Zr3SiO (Cmcm), Pb substituting for Zr (site 2 of 2), 16.7% Pb by TM -> density of states within about 0.4 eV of the Fermi level 0.540 states/eV per atom
AgMnBr3 (C2/m) by GGA-PBEsol -> lattice constant a 6.894 Å, lattice constant b 11.97 Å, lattice constant c 6.747 Å, β of the conventional cell 111.5 °
monoclinic aluminum niobate (C2/m), Ta_Al, substituted fraction x = 1/6 by r2SCAN meta-GGA (remark: doubtful) -> substitution energy 2.51 eV
La3N2S (P-3m1), neutral Va_N, 24 atoms per supercell by r2SCAN meta-GGA -> mean outward shift of the defect site's first shell of neighbours 0.100 Å, largest shift of a host atom 0.126 Å
MgLaCuGa2 (I-4m2), (100) surface, 8.5 Å film by WC -> computed band gap 0.00 eV
ThIrAl (P-62m), (10-10) surface, 12.3 Å film by GGA-PBEsol -> work function 3.00 eV
W3Mo2Ge2Si8 (C2/m), (110) surface, 7.8 Å film by HSE06 hybrid DFT -> density of states within about 0.2 eV of the Fermi level 0.296 states/eV per atom
Ga4N3As (Pm), P substituting for As, 1 in 4 by SevenNet-0 (machine-learned potential) -> substitution energy -0.44 eV
K2Sn3Te5 (010) surface (C2/m), t_film = 9.0 Å by HSE06 hybrid DFT -> computed smallest direct gap 0.563 eV
HgS2Zn (010) surface (Cm), t_film = 3.9 Å by HSE06 hybrid DFT -> computed band gap 2.78 eV
Mg2PtSn (110) surface (P4/mmm), t_film = 8.9 Å by MACE-MPA-0 (machine-learned potential) -> surface energy 0.74 J/m²
Cu2MnGaSe4 (I-42m), neutral Mn vacancy, 32-atom cell by r2SCAN meta-GGA -> density of states within about 0.4 eV of the Fermi level 0.483 states/eV per atom, spin polarisation near the Fermi level 35.77 %, net spin moment of the cell 9.928 μB, largest spin moment on one atom 4.131 μB